Simulation summary

| Compound | Method | Remark | Segregation energy from the same defect in bulk NiAl (negative if bound) [eV] |
|---|---|---|---|
| diffusion of the pair of substitutional Zn and a vacancy on Ni sites along the Σ3 (112)[1-10] symmetric tilt grain boundary in CsCl-type NiAl | PBEsol | not checked against measurements | -0.47 |